| compound | case | theory | remark | result |
|---|---|---|---|---|
| interfacial nitrogen impurity on silicon lattice sites, PtSi(001) on Si(001) | incorporated dose: 0.84x10^14 at/cm2 | HSE06 | another sort of site lies lower; the Fermi level reaches a band edge; this method puts another site lower; an idealized interface; the same calculation in r2SCAN failed its lab check | n-SBH shift relative to the undoped interface 0.13 eV |
| ZrCr2 on 6H-SiC(0001) | - | r²SCAN | - | specific interface energy γ_i 0.22 J m⁻² |
| BeTe(110)/AlGaAs₂(112) [zincblende (110)] heterojunction, coincidence cell 4 | - | HSE06 | this method missed its lab check | barrier height for holes going from BeTe to AlGaAs₂ -0.01 eV; barrier height for electrons going from AlGaAs₂ to BeTe 0.60 eV |
| HfN(100)/AlB2-type YSi₂(101̄0) | - | r2SCAN+rVV10 | - | interface separation energy 1.87 J m⁻²; shortest interatomic distance across the interface 2.10 Å; ΔΦ (HfN relative to YSi₂) -2.40 eV |
| largely disordered AgCr on amorphous HfO2 | - | r2SCAN with HSE06 band edges | a learned potential made the glass; doubtful | Φ_Bp 4.18 eV |
| Rh(001) on top of Zr-terminated CaZrO₃(010) | - | r2SCAN+rVV10 | - | equilibrium interface separation d_eq 2.04 Å |
| ThRh₃(100)/Ge(100) interface | - | r2SCAN+rVV10 with HSE06 band edges | this method failed a lab check: a barrier's change between two metals on one substrate | Φ_Bn 0.53 eV; Φ_Bp 0.14 eV |
| AlN(101̄0)/TiN(100) | - | r2SCAN+rVV10 | this method missed its lab check | out-of-plane static dielectric constant of the film 7.89 |
| single-layer PtSe₂ in contact with NbSe₂ | - | r2SCAN+rVV10 | - | work of separation without relaxation 0.303 J m⁻²; interfacial separation d_int 3.272 Å; WF of the contact 5.773 eV; vacuum level shift on adding the 2D layer -0.334 eV |
| single-layer ZrSe₂ in contact with HfTe₂ | - | r2SCAN+rVV10 | - | work of separation without relaxation 0.245 J m⁻²; interfacial separation d_int 3.505 Å; WF of the contact 4.860 eV; vacuum level shift on adding the 2D layer 0.344 eV |
| F-43m InP(100) on I-42d MgGeAs2(001) | - | r2SCAN+rVV10 with HSE06 band edges | not checked against measurements | barrier height for holes going from InP to MgGeAs₂ -0.23 eV; barrier height for electrons going from MgGeAs₂ to InP -0.36 eV |
| P4/mmm TiAl(001) on Ia-3 Y2O3(110) | - | r2SCAN+rVV10 | - | shortest interatomic distance across the interface 1.88 Å; potential step due to the interface dipole 3.19 eV |
| HoRh(100)/Bi₂SiO₅(100) | - | r2SCAN+rVV10 | - | shortest interatomic distance across the interface 2.11 Å; potential step due to the interface dipole -0.74 eV |
| F-43m AlP(111)A on P41212 TeO2(110) | - | r2SCAN+rVV10 with HSE06 band edges | - | barrier height for holes going from AlP to TeO₂ 1.34 eV; barrier height for electrons going from TeO₂ to AlP -0.52 eV |
| Pnna BiTaO4(010) on Pmc21 InGaN2(010) [wurtzite (10-10)] | - | r2SCAN+rVV10 with HSE06 band edges | - | barrier height for holes going from BiTaO₄ to InGaN₂ -1.27 eV; barrier height for electrons going from InGaN₂ to BiTaO₄ 1.35 eV |
| PdSn₄/ZnO(0001) interface | - | r2SCAN with HSE06 band edges | this method failed its lab check | Φ_Bn 0.27 eV; Φ_Bp 2.23 eV |